Simulation summary

baddeleyite-type hafnium(IV) oxide, rhenium incorporated on the hafnium sublattice (Re_Hf), total spin moment of 3 μB in the -2 charge state and 2 μB in the -3 charge state, with a metastable structure in the -3 charge state by DD-r2SCAN (remark: one charge is never the lowest (negative U); the spin is unsure) → generalized coordinate change ΔQ, charge states -2/-3 3.22 amu^½ Å, maximum ionic displacement between the -2 and -3 charge states 0.18 Å